Computed values

Within LAK on r²SCAN geometries, a Ga atom (bonded to 5 O; 3.41 Å from the defect) at interstitial H (charge -1; as H on metal; nearest metals Zn at 1.6 Å, Zn at 1.8 Å, Ga at 2.8 Å, Ga at 3.0 Å and In at 3.1 Å) in non-crystalline InGaZnO4 formed by cooling at 3 kelvin per picosecond (remark: such values missed their lab check; a learned potential made the glass; usually not the lowest form at this charge) is found to have a C_Q(⁷¹Ga) of 11.2 MHz.